Relaxed structures from a DFT study of a Si vacancy near the interface of SiO2 on relaxed Si0.25Ge0.75(001)

They can include metastable forms and reference structures, such as a clean host or a free molecule. Learned potentials proposed many of the starting structures, and made any amorphous part.

A periodic cell (Ge70H4O72Si65), relaxed in r2SCAN:
211
Lattice="11.2212 0 0 0 11.2212 0 0.0683 0.5976 30.4881" pbc="T T T"
O 10.599 5.558 0.101
O 11.162 0.305 0.361
O 5.4 9.285 0.444
Ge 6.687 1.157 0.485
Ge 1.689 7.423 0.484
O 3.592 11.104 0.452
Si 4.818 4.812 0.711
Si 6.707 6.371 0.735
Si 0.997 1.476 0.807
Si 10.106 10.364 0.839
Si 9.672 4.491 0.905
Si 5.909 8.37 1.713
Si 2.786 0.372 1.827
Ge 5.697 2.928 1.926
Ge 2.934 5.818 1.872
Ge 8.363 0.189 2.032
Ge 0.128 8.642 1.974
Ge 11.093 3.034 2.114
Ge 8.343 5.749 2.332
Ge 4.203 1.602 3.335
Ge 1.493 4.409 3.344
Ge 4.328 7.268 3.289
Ge 7.072 9.823 3.328
Ge 1.609 10.027 3.329
Ge 9.892 7.271 3.435
Ge 9.739 1.599 3.521
Ge 7.043 4.189 3.594
Ge 5.619 11.312 4.704
Ge 0.067 0.142 4.76
Si 2.869 3.01 4.769
Ge 0.065 5.788 4.793
Ge 5.604 5.752 4.797
Si 2.949 8.628 4.76
Si 8.509 8.62 4.834
Si 8.473 2.946 5
Ge 1.472 1.604 6.147
Ge 1.509 7.228 6.143
Ge 7.031 1.497 6.208
Si 4.219 4.37 6.188
Si 9.896 4.387 6.222
Ge 7.099 7.176 6.158
Si 4.265 9.98 6.177
Si 9.888 9.985 6.186
Ge 2.884 0.173 7.567
Ge 0.072 2.994 7.592
Ge 5.639 2.981 7.582
Ge 2.861 5.774 7.578
Ge 8.501 5.78 7.6
Ge 0.065 8.605 7.581
Ge 5.673 8.603 7.562
Ge 8.499 11.353 7.599
Ge 4.24 1.605 9.035
Ge 9.88 1.585 9.011
Ge 1.482 4.371 9.034
Ge 7.106 4.357 9.027
Ge 4.266 7.194 8.99
Ge 9.874 7.208 9.037
Ge 1.492 9.985 9.023
Ge 7.091 9.967 9.026
Si 2.89 3.021 10.442
Si 8.544 2.994 10.421
Ge 0.047 5.757 10.44
Ge 5.652 5.773 10.42
Si 2.9 8.583 10.397
Si 8.472 8.602 10.426
Ge 0.058 11.391 10.44
Ge 5.679 11.408 10.423
Si 4.284 9.961 11.743
Ge 1.496 1.621 11.831
Ge 7.121 1.647 11.806
Si 9.903 4.345 11.842
Si 4.257 4.392 11.824
Ge 1.512 7.167 11.795
Ge 7.079 7.205 11.821
Si 9.849 9.974 11.775
Ge 11.227 8.547 13.118
Ge 2.925 11.342 13.13
Ge 5.725 3.096 13.218
Ge 8.443 5.7 13.181
Ge 5.601 8.604 13.227
Ge 8.519 11.416 13.193
Ge 0.148 3.061 13.323
Ge 2.918 5.783 13.275
Ge 4.366 1.555 14.504
Ge 1.43 9.95 14.473
Ge 9.875 7.081 14.554
Ge 7.151 9.963 14.596
Ge 9.887 1.615 14.665
Ge 6.948 4.588 14.785
Ge 4.262 7.206 14.75
Ge 1.637 4.379 14.874
Si 8.556 8.543 15.912
Si 8.482 3.149 15.984
Si 2.687 8.575 15.988
Ge 0.09 11.333 15.995
Ge 5.694 11.363 16.047
Si 3.017 2.687 16.108
Ge 0.07 5.824 16.163
Ge 5.435 5.857 16.398
Si 7.429 1.439 17.126
Si 10.319 9.5 17.116
Ge 3.723 10.369 17.144
Si 1.992 0.851 17.198
O 4.226 3.073 17.214
Si 7.026 7.441 17.307
Si 0.816 7.824 17.322
Ge 9.95 4.245 17.541
H 10.93 3.172 18.039
O 8.419 0.898 18.292
O 7.84 6.417 18.281
O 6.489 8.626 18.361
H 3.987 10.081 18.616
O 9.864 9.918 18.658
Si 4.19 3.245 18.827
O 1.792 0.97 18.851
O 0.872 7.652 18.978
O 3.238 4.553 19.145
Si 8.777 5.51 19.198
O 5.7 3.379 19.447
Si 8.996 11.05 19.404
Si 2.734 1.773 19.911
O 0.761 5.211 19.88
Si 6.632 9.144 19.879
O 9.801 6.522 19.974
O 7.667 10.385 20.045
Si 0.183 6.708 20.098
Si 2.095 4.451 20.307
O 7.84 4.706 20.265
O 5.177 9.621 20.445
O 9.945 0.601 20.477
O 1.751 2.902 20.593
Si 6.377 4.179 20.712
O 7.138 7.958 20.88
O 3.344 0.891 21.124
O 5.332 5.352 21.079
O 3.834 7.47 21.24
O 2.721 5.116 21.634
O 0.56 7.263 21.564
Si 4.395 8.921 21.688
Si 4.066 5.986 21.836
Si 10.629 11.462 21.919
O 6.554 3.232 22.01
O 1.026 11.432 22.022
O 3.151 9.782 22.221
O 10.114 9.963 22.206
Si 2.613 11.306 22.329
Si 6.953 7.931 22.492
O 5.537 8.673 22.835
O 10.097 1.259 23.044
O 6.976 6.409 23.007
Si 0.43 6.946 23.141
O 8.135 8.668 23.258
O 10.915 5.529 23.385
O 4.26 6.025 23.44
Si 9.625 9.167 23.512
Si 6.51 2.934 23.605
O 3.04 0.621 23.797
O 10.705 8.035 23.849
O 5.182 2.094 23.938
O 1.859 7 23.871
O 7.74 1.965 23.994
Si 9.325 1.955 24.277
O 9.816 3.463 24.379
O 6.534 4.316 24.471
Si 7.096 5.842 24.521
Si 3.142 6.341 24.576
Si 10.066 5.008 24.661
Si 4.081 1.331 24.826
O 9.511 10.099 24.792
O 8.67 5.793 24.885
O 2.771 4.968 25.323
O 6.355 6.876 25.546
O 3.768 7.393 25.621
O 9.657 1.233 25.695
O 3.262 2.428 25.673
O 4.767 11.538 25.902
O 10.95 5.186 25.995
Si 10.12 10.934 25.998
O 0.522 10.823 26.07
Si 3.262 3.864 26.387
Si 5.156 7.563 26.435
O 5.237 9.139 26.836
O 4.703 4.242 27.016
Si 4.488 10.551 27.173
O 2.869 10.412 27.267
O 9.533 10.306 27.371
Si 1.394 11.028 27.432
O 2.261 3.821 27.63
Si 10.754 5.089 27.588
O 1.349 1.378 27.767
O 5.117 6.724 27.819
O 9.255 5.578 27.967
O 10.99 3.563 28.121
Si 5.286 5.158 28.212
O 0.61 6.102 28.267
Si 1.217 2.859 28.372
O 6.838 4.718 28.351
O 0.629 10.234 28.62
O 4.984 11.131 28.628
Si 10.294 9.752 28.689
O 10.351 8.153 28.863
Si 8.1 5.409 29.08
Si 0.198 7.085 29.496
O 4.546 4.954 29.638
H 7.452 2.307 29.736
O 7.56 6.81 29.742
O 1.586 2.815 29.937
O 9.513 10.379 29.95
O 8.703 4.459 30.267
Si 5.1 11.319 30.264
H 2.759 9.045 30.44

A periodic cell (Ge70H4O72Si65, charge +1, net moment 1 μB), relaxed in r2SCAN:
211
Lattice="11.2212 0 0 0 11.2212 0 0.0683 0.5976 30.4881" pbc="T T T"
O 10.588 5.562 0.106
O 11.157 0.299 0.364
O 5.395 9.278 0.448
Ge 6.681 1.149 0.485
Ge 1.682 7.418 0.478
O 3.587 11.095 0.459
Si 4.811 4.803 0.708
Si 6.702 6.361 0.732
Si 0.992 1.47 0.808
Si 10.101 10.357 0.835
Si 9.668 4.487 0.905
Si 5.905 8.36 1.711
Si 2.779 0.364 1.83
Ge 5.69 2.919 1.923
Ge 2.925 5.81 1.866
Ge 8.357 0.18 2.028
Ge 0.121 8.633 1.97
Ge 11.086 3.028 2.114
Ge 8.335 5.74 2.334
Ge 4.197 1.594 3.334
Ge 1.487 4.401 3.34
Ge 4.319 7.256 3.285
Ge 7.068 9.813 3.325
Ge 1.601 10.015 3.327
Ge 9.885 7.263 3.431
Ge 9.732 1.59 3.517
Ge 7.035 4.178 3.59
Ge 5.612 11.3 4.698
Ge 0.059 0.132 4.753
Si 2.862 3.001 4.766
Ge 5.595 5.739 4.792
Ge 0.057 5.778 4.787
Si 2.942 8.616 4.756
Si 8.503 8.61 4.83
Si 8.465 2.935 4.997
Ge 1.464 1.592 6.14
Ge 1.5 7.217 6.136
Ge 7.089 7.164 6.148
Ge 7.023 1.485 6.202
Si 4.212 4.357 6.185
Si 9.888 4.377 6.216
Si 4.258 9.968 6.171
Si 9.882 9.976 6.182
Ge 2.875 0.159 7.559
Ge 0.062 2.981 7.583
Ge 5.63 2.965 7.576
Ge 2.853 5.765 7.571
Ge 8.489 5.769 7.589
Ge 0.058 8.595 7.574
Ge 5.666 8.59 7.552
Ge 8.492 11.343 7.592
Ge 4.232 1.586 9.028
Ge 9.872 1.573 9.004
Ge 7.098 4.343 9.016
Ge 1.474 4.358 9.021
Ge 4.257 7.185 8.981
Ge 9.861 7.197 9.024
Ge 1.484 9.973 9.017
Ge 7.084 9.952 9.015
Si 2.878 3.002 10.43
Si 8.534 2.981 10.411
Ge 0.035 5.744 10.419
Ge 5.642 5.76 10.405
Si 2.893 8.572 10.392
Si 8.467 8.595 10.418
Ge 0.05 11.378 10.434
Ge 5.672 11.386 10.414
Si 4.27 9.951 11.745
Ge 1.488 1.606 11.826
Ge 7.118 1.622 11.79
Si 9.901 4.328 11.824
Si 4.248 4.376 11.803
Ge 1.489 7.157 11.776
Ge 7.067 7.194 11.804
Si 9.843 9.962 11.773
Ge 11.226 8.542 13.116
Ge 2.917 11.336 13.136
Ge 5.696 3.053 13.186
Ge 2.867 5.734 13.241
Ge 8.469 5.719 13.151
Ge 5.612 8.602 13.222
Ge 8.515 11.404 13.192
Ge 0.131 3.042 13.312
Ge 4.355 1.546 14.521
Ge 1.422 9.946 14.476
Ge 9.886 7.072 14.561
Ge 7.141 9.965 14.607
Ge 9.886 1.599 14.667
Ge 7.008 4.5 14.7
Ge 4.157 7.221 14.678
Ge 1.604 4.358 14.869
Si 8.58 8.558 15.9
Si 8.501 3.131 16.012
Si 2.668 8.586 16.013
Ge 0.106 11.344 16.001
Si 3.027 2.719 16.113
Ge 5.652 6.021 16.128
Ge 5.691 11.363 16.063
Ge 0.068 5.818 16.178
Si 7.423 1.435 17.146
Si 10.332 9.514 17.137
Si 2.016 0.869 17.209
O 4.233 3.22 17.182
Ge 3.729 10.369 17.163
Si 0.809 7.819 17.342
Si 7.11 7.476 17.368
Ge 9.959 4.244 17.569
H 10.939 3.166 18.053
O 8.424 0.902 18.301
O 7.821 6.38 18.314
O 6.518 8.638 18.381
H 3.992 10.07 18.632
O 9.854 9.919 18.669
Si 4.192 3.292 18.814
O 1.799 0.98 18.854
O 0.87 7.662 18.992
O 3.244 4.596 19.153
Si 8.788 5.497 19.239
O 5.706 3.419 19.428
Si 9.003 11.062 19.424
Si 2.746 1.792 19.905
O 0.762 5.228 19.895
Si 6.643 9.161 19.912
O 9.802 6.536 19.981
Si 0.186 6.723 20.123
O 7.67 10.406 20.062
Si 2.103 4.477 20.32
O 7.851 4.695 20.297
O 5.179 9.626 20.446
O 9.96 0.617 20.478
O 1.767 2.923 20.579
Si 6.375 4.181 20.73
O 7.151 7.968 20.895
O 3.361 0.913 21.114
O 5.337 5.359 21.093
O 3.845 7.478 21.252
O 2.728 5.129 21.649
O 0.561 7.285 21.58
Si 4.4 8.93 21.7
Si 4.075 5.997 21.859
Si 10.643 11.476 21.925
O 6.538 3.216 22.009
O 1.041 11.451 22.004
O 3.157 9.801 22.211
O 10.123 9.976 22.203
Si 2.626 11.327 22.323
Si 6.963 7.941 22.512
O 5.548 8.691 22.841
O 10.113 1.272 23.046
O 6.978 6.418 23.016
Si 0.436 6.969 23.163
O 8.15 8.677 23.266
O 10.916 5.556 23.395
O 4.268 6.035 23.459
Si 9.636 9.19 23.52
Si 6.515 2.929 23.613
O 3.046 0.634 23.791
O 1.872 7.016 23.877
O 10.721 8.068 23.868
O 7.748 1.961 23.988
O 5.188 2.094 23.951
Si 9.333 1.967 24.278
O 9.807 3.481 24.353
O 6.547 4.317 24.466
Si 7.1 5.846 24.531
Si 3.144 6.347 24.595
Si 10.066 5.018 24.666
Si 4.08 1.335 24.835
O 9.512 10.139 24.784
O 8.674 5.807 24.895
O 2.761 4.971 25.327
O 6.354 6.875 25.554
O 3.769 7.394 25.642
O 9.673 1.26 25.701
O 3.257 2.433 25.674
O 4.759 11.537 25.908
O 10.951 5.173 26
Si 10.125 10.956 26.002
O 0.526 10.833 26.074
Si 3.257 3.868 26.39
Si 5.161 7.564 26.451
O 5.245 9.14 26.845
O 4.7 4.25 27.011
Si 4.486 10.547 27.179
O 2.869 10.399 27.273
O 9.533 10.316 27.368
Si 1.398 11.024 27.438
O 2.262 3.822 27.638
Si 10.753 5.076 27.593
O 1.364 1.372 27.781
O 5.126 6.724 27.834
O 9.253 5.565 27.969
O 10.992 3.552 28.128
Si 5.285 5.154 28.215
O 0.605 6.093 28.273
Si 1.222 2.855 28.379
O 6.834 4.705 28.356
O 0.625 10.229 28.622
O 4.979 11.13 28.634
Si 10.289 9.751 28.683
O 10.345 8.15 28.855
Si 8.098 5.397 29.081
Si 0.186 7.082 29.493
O 4.54 4.944 29.638
H 7.448 2.304 29.74
O 7.559 6.799 29.745
O 1.587 2.814 29.946
O 9.508 10.372 29.948
O 8.701 4.449 30.272
Si 5.094 11.312 30.267
H 2.756 9.041 30.447

A periodic cell (Ge70H4O72Si65, charge +1, net moment 1 μB), relaxed in r2SCAN:
211
Lattice="11.2212 0 0 0 11.2212 0 0.0683 0.5976 30.4881" pbc="T T T"
O 10.673 5.5 0.164
O 11.179 0.386 0.327
O 3.582 11.145 0.416
Ge 6.673 1.175 0.487
Ge 1.72 7.455 0.548
O 5.36 9.307 0.529
Si 4.819 4.845 0.717
Si 1.004 1.558 0.81
Si 6.694 6.411 0.755
Si 10.111 10.441 0.773
Si 9.643 4.493 0.913
Si 2.785 0.411 1.802
Si 5.894 8.384 1.775
Ge 5.683 2.951 1.928
Ge 2.94 5.83 1.913
Ge 8.362 0.207 2.021
Ge 0.106 8.7 1.955
Ge 11.052 3.043 2.152
Ge 8.334 5.778 2.339
Ge 4.187 1.629 3.342
Ge 4.316 7.278 3.338
Ge 7.074 9.851 3.348
Ge 1.59 10.07 3.322
Ge 1.464 4.431 3.36
Ge 9.878 7.314 3.433
Ge 9.713 1.602 3.548
Ge 7.027 4.216 3.599
Ge 5.605 0.117 4.713
Ge 0.049 0.16 4.782
Si 2.84 3.032 4.786
Ge 0.043 5.823 4.801
Ge 5.592 5.764 4.832
Si 2.919 8.659 4.767
Si 8.497 8.643 4.858
Si 8.446 2.966 5.012
Ge 7.007 1.521 6.226
Ge 1.445 1.626 6.172
Si 4.189 4.392 6.217
Si 9.869 4.413 6.228
Ge 7.078 7.199 6.183
Ge 1.482 7.26 6.158
Si 4.24 10.006 6.185
Si 9.87 10.008 6.217
Ge 2.857 0.188 7.587
Ge 8.473 0.158 7.625
Ge 0.035 3.02 7.609
Ge 5.599 2.987 7.6
Ge 2.834 5.817 7.607
Ge 8.474 5.793 7.619
Ge 0.043 8.624 7.609
Ge 5.641 8.628 7.58
Ge 9.847 1.615 9.047
Ge 1.45 4.396 9.046
Ge 7.059 4.367 9.031
Ge 4.227 7.248 9.038
Ge 7.054 9.991 9.047
Ge 4.21 1.609 9.063
Ge 9.846 7.221 9.052
Ge 1.465 10.006 9.053
Si 8.471 3.007 10.445
Ge 5.609 5.781 10.424
Si 8.442 8.619 10.43
Si 2.849 3.03 10.452
Ge 11.238 5.775 10.457
Si 2.868 8.646 10.477
Ge 0.036 11.411 10.469
Ge 5.641 11.414 10.468
Si 4.21 4.4 11.83
Si 9.842 4.36 11.83
Ge 1.469 7.19 11.829
Ge 7.028 7.216 11.804
Si 9.809 9.992 11.782
Ge 1.479 1.646 11.869
Ge 7.068 1.647 11.862
Si 4.238 10.043 11.87
Ge 11.193 8.593 13.137
Ge 8.439 5.77 13.164
Ge 5.591 8.593 13.245
Ge 8.477 11.392 13.221
Ge 2.923 0.274 13.313
Ge 0.032 3.03 13.285
Ge 5.638 3.104 13.256
Ge 2.844 5.744 13.29
Ge 1.398 9.995 14.497
Ge 9.824 7.141 14.578
Ge 7.08 9.95 14.623
Ge 9.846 1.592 14.681
Ge 6.992 4.544 14.72
Ge 4.175 7.197 14.739
Ge 4.32 1.809 14.841
Ge 1.44 4.379 14.81
Si 8.408 3.06 15.965
Si 2.658 8.598 15.98
Si 8.521 8.572 15.972
Ge 0.056 11.333 16.047
Ge 11.203 5.848 16.146
Ge 5.712 11.351 16.076
Ge 5.667 6.007 16.25
Si 2.688 2.966 16.375
Ge 3.713 10.372 17.14
Si 10.335 9.469 17.178
Si 1.966 0.863 17.261
Si 7.359 1.433 17.268
Si 0.852 7.8 17.319
Ge 9.888 4.188 17.451
Si 7.138 7.47 17.537
O 3.074 3.949 17.713
H 10.886 3.103 17.882
O 8.604 0.883 18.205
O 7.91 6.431 18.515
O 6.544 8.634 18.553
H 3.949 10.017 18.608
O 9.899 9.848 18.732
Si 5.775 2.278 18.765
O 1.844 0.915 18.938
O 4.385 1.552 18.995
O 1.098 7.578 18.955
Si 2.551 4.379 19.205
O 1.058 4.99 19.178
Si 8.954 5.442 19.239
Si 9.103 11.089 19.384
O 5.986 3.48 19.748
Si 2.978 1.578 19.875
O 10.143 6.334 19.884
Si 0.535 6.367 19.877
O 3.463 5.455 19.967
Si 6.721 9.282 20.033
O 7.723 10.556 20.048
O 2.56 3.091 20.173
O 10.081 0.634 20.43
O 8.175 4.708 20.475
O 5.294 9.835 20.598
Si 6.666 4.39 20.935
O 5.746 5.691 21.019
O 3.985 7.656 21.115
O 7.278 8.169 21.081
O 3.323 0.9 21.269
Si 4.195 6.077 21.265
O 1.035 6.437 21.409
Si 4.463 9.045 21.763
Si 10.614 11.525 21.939
O 6.602 3.47 22.237
O 10.037 10.057 22.235
O 1.001 11.467 22.175
O 3.134 9.784 22.278
Si 2.587 11.299 22.451
Si 7 8.061 22.682
O 3.788 5.643 22.783
O 9.985 1.413 22.92
Si 0.475 6.518 22.931
O 10.55 7.637 22.993
O 5.548 8.758 22.953
O 7.002 6.524 23.169
O 10.983 5.142 23.408
Si 9.766 8.972 23.389
O 8.167 8.8 23.501
Si 6.465 3.07 23.801
O 3.08 0.579 23.893
O 1.741 6.82 23.893
O 5.163 2.165 24.053
O 7.734 2.154 24.145
Si 3.167 6.123 24.231
Si 9.299 1.849 24.319
Si 7.186 5.874 24.645
O 6.395 4.45 24.659
O 10.009 3.189 24.844
Si 10.169 4.785 24.765
O 8.751 5.562 24.839
O 10.301 9.445 24.813
Si 4.104 1.303 24.922
O 4.075 7.187 25.054
O 2.991 4.822 25.166
O 9.432 0.661 25.393
O 6.589 6.947 25.713
O 3.207 2.306 25.797
Si 10.274 10.612 25.908
O 4.849 11.505 25.944
O 11.018 5.254 26.045
O 0.598 11.017 26.139
Si 5.134 7.483 26.263
Si 3.273 3.8 26.383
O 5.059 9.038 26.735
O 4.695 4.044 27.11
Si 4.494 10.503 27.188
O 9.621 10.04 27.273
O 2.882 10.504 27.333
O 2.178 3.918 27.547
Si 1.417 11.129 27.529
Si 10.768 5.175 27.635
O 4.838 6.605 27.59
O 1.372 1.451 27.954
O 9.261 5.681 27.973
O 10.966 3.648 28.19
Si 5.228 5.138 28.172
O 6.819 4.857 28.286
O 0.627 6.182 28.31
Si 1.212 2.975 28.425
O 0.64 10.235 28.636
O 5.056 11.013 28.646
Si 10.315 9.726 28.699
Si 8.076 5.51 29.06
O 10.349 8.166 29.069
O 4.554 5.019 29.638
Si 0.236 7.093 29.598
H 7.435 2.347 29.745
O 7.523 6.896 29.745
O 9.51 10.508 29.86
O 1.598 2.999 29.992
O 8.66 4.541 30.245
Si 5.102 11.308 30.273
H 2.783 9.069 30.482

A periodic cell (Ge70H4O72Si65, charge +1, net moment 1 μB), relaxed in r2SCAN:
211
Lattice="11.2212 0 0 0 11.2212 0 0.0683 0.5976 30.4881" pbc="T T T"
O 10.665 5.504 0.162
O 11.146 0.354 0.329
O 3.585 11.146 0.413
Ge 6.678 1.194 0.488
Ge 1.708 7.434 0.491
O 5.377 9.317 0.452
Si 4.806 4.825 0.701
Si 6.692 6.391 0.71
Si 10.083 10.397 0.741
Si 0.97 1.519 0.819
Si 9.649 4.478 0.9
Si 5.883 8.385 1.704
Si 2.772 0.389 1.791
Ge 5.674 2.949 1.926
Ge 2.919 5.816 1.874
Ge 0.094 8.665 1.916
Ge 8.35 0.192 1.998
Ge 11.037 3.029 2.151
Ge 8.319 5.764 2.312
Ge 4.168 1.621 3.312
Ge 1.451 4.423 3.327
Ge 4.297 7.276 3.277
Ge 7.05 9.838 3.301
Ge 1.567 10.044 3.281
Ge 9.861 7.298 3.391
Ge 9.688 1.586 3.521
Ge 7.013 4.213 3.574
Ge 0.035 0.141 4.746
Ge 5.582 0.104 4.679
Si 2.9 8.639 4.729
Si 2.822 3.019 4.753
Ge 0.022 5.811 4.769
Ge 5.568 5.769 4.792
Si 8.471 8.629 4.814
Si 8.42 2.951 4.99
Ge 1.421 1.616 6.124
Ge 7.056 7.192 6.137
Ge 1.458 7.251 6.112
Si 4.212 9.995 6.136
Ge 6.972 1.512 6.186
Si 4.166 4.383 6.159
Si 9.845 4.403 6.184
Si 9.844 9.996 6.161
Ge 2.83 0.176 7.546
Ge 5.615 8.616 7.536
Ge 5.564 2.984 7.566
Ge 11.233 3.006 7.567
Ge 2.81 5.794 7.556
Ge 8.447 5.785 7.582
Ge 11.233 8.616 7.567
Ge 8.446 11.364 7.577
Ge 4.171 1.603 9.014
Ge 9.807 1.609 8.982
Ge 1.419 4.389 8.99
Ge 7.021 4.372 8.982
Ge 4.198 7.224 8.964
Ge 9.814 7.22 9.007
Ge 1.427 10.004 9
Ge 7.025 9.985 8.988
Si 2.81 3.025 10.409
Si 8.434 3 10.386
Ge 5.582 5.793 10.392
Ge 11.212 5.768 10.408
Si 2.83 8.605 10.393
Si 8.402 8.613 10.39
Ge 5.61 11.401 10.413
Ge 11.212 11.413 10.417
Si 9.765 9.993 11.726
Ge 7.031 1.645 11.791
Ge 1.414 1.654 11.806
Si 4.177 4.404 11.768
Si 9.789 4.371 11.759
Ge 1.442 7.179 11.776
Ge 6.982 7.244 11.784
Si 4.202 9.981 11.751
Ge 8.397 5.776 13.116
Ge 11.148 8.577 13.073
Ge 2.872 11.415 13.131
Ge 5.603 3.098 13.181
Ge 11.189 3.06 13.23
Ge 2.832 5.751 13.25
Ge 5.541 8.623 13.243
Ge 8.426 11.388 13.166
Ge 1.367 9.98 14.395
Ge 9.783 7.147 14.536
Ge 4.263 1.649 14.584
Ge 9.764 1.622 14.603
Ge 7.012 10.019 14.626
Ge 1.404 4.407 14.748
Ge 6.962 4.537 14.661
Ge 4.14 7.201 14.739
Si 8.332 3.043 15.927
Si 2.598 8.623 15.941
Si 8.463 8.602 15.901
Ge 11.242 11.37 15.881
Si 2.708 2.786 15.998
Ge 11.181 5.891 16.131
Ge 5.667 11.47 16.067
Ge 5.688 6.006 16.226
Si 1.93 0.833 17.113
Si 10.206 9.627 17.084
Ge 3.701 10.396 17.051
Si 0.726 7.936 17.285
Si 6.973 1.827 17.399
Ge 9.866 4.171 17.352
Si 7.194 7.465 17.537
H 10.92 3.14 17.791
O 8.127 1.21 18.438
O 8.128 6.548 18.498
O 6.514 8.578 18.54
H 3.905 10.046 18.523
O 9.67 10.207 18.525
Si 5.209 2.886 18.749
O 4.143 4.18 18.684
O 1.706 0.761 18.765
O 0.91 7.802 18.929
O 4.21 1.611 18.959
O 1.69 5.394 19.129
Si 9.027 5.383 19.186
Si 8.836 11.302 19.377
Si 2.776 1.507 19.728
Si 2.837 4.392 19.666
O 10.365 6.028 19.829
Si 0.696 6.477 19.842
O 2.14 2.971 19.928
Si 6.631 9.234 20.027
O 6.08 3.116 20.092
O 7.597 10.522 20.072
O 9.888 0.743 20.445
O 8.172 4.697 20.383
O 5.151 9.685 20.543
Si 6.757 4.244 21.024
O 3.108 0.853 21.143
O 3.276 4.92 21.117
O 5.767 5.518 21.125
O 7.2 8.139 21.093
O 3.982 7.468 21.284
O 1.051 6.699 21.396
Si 4.334 5.952 21.73
Si 4.375 8.962 21.781
Si 10.48 11.505 21.901
O 9.948 9.99 22.038
O 0.87 11.44 22.2
O 3.05 9.755 22.255
O 6.966 3.53 22.447
Si 2.482 11.282 22.392
Si 6.948 8.087 22.699
Si 0.56 6.679 22.935
O 9.816 1.249 23.008
O 5.497 8.796 22.972
O 10.611 7.753 23.141
O 6.959 6.562 23.217
O 4.218 5.839 23.335
Si 9.72 9.061 23.327
O 11.086 5.287 23.39
O 8.135 8.825 23.491
O 3.072 0.646 23.785
Si 6.562 3.076 23.942
O 1.861 6.962 23.862
O 5.17 2.257 24.036
Si 9.286 1.878 24.395
O 7.685 2.031 24.434
Si 3.196 6.31 24.504
O 9.927 3.329 24.582
Si 10.184 4.901 24.679
Si 7.209 5.929 24.688
O 10.206 9.777 24.66
Si 4.067 1.381 24.841
O 6.527 4.456 24.812
O 8.81 5.748 24.824
O 2.822 5.009 25.37
O 3.945 7.399 25.435
O 9.691 0.94 25.642
O 3.178 2.422 25.697
O 6.568 6.99 25.753
Si 10.36 10.728 25.917
O 4.752 11.57 25.911
O 11.028 5.194 26.021
O 0.73 10.884 26.157
Si 3.239 3.86 26.41
Si 5.205 7.592 26.439
O 5.248 9.159 26.873
O 4.685 4.152 27.071
O 9.685 10.044 27.228
Si 4.548 10.593 27.206
O 2.956 10.443 27.456
O 2.221 3.852 27.643
Si 10.769 5.098 27.6
Si 1.48 11.051 27.575
O 4.992 6.699 27.779
O 1.392 1.382 27.971
O 9.264 5.608 27.951
O 10.967 3.57 28.152
Si 5.253 5.152 28.198
O 6.823 4.775 28.323
O 0.619 6.103 28.301
Si 1.208 2.904 28.436
O 5.112 11.196 28.631
Si 10.329 9.692 28.663
O 0.662 10.184 28.677
Si 8.091 5.452 29.047
O 10.342 8.122 29.001
O 4.54 4.954 29.642
Si 0.223 7.054 29.55
H 7.433 2.361 29.742
O 7.549 6.85 29.724
O 9.502 10.455 29.828
O 1.556 2.957 30.011
O 8.684 4.497 30.242
Si 5.117 11.359 30.263
H 2.783 9.052 30.454
